Calculated properties

With PBE, we obtain for ordered Ta0.5Nb0.5VO5 (Amm2) a mean distance from V to its 5 nearest neighbours of 1.824 Å.
Calculations on magnesium metavanadate (MgV2O6) (C2/m) with PBEsol yield a mean distance from V to its 5 nearest neighbours of 1.816 Å.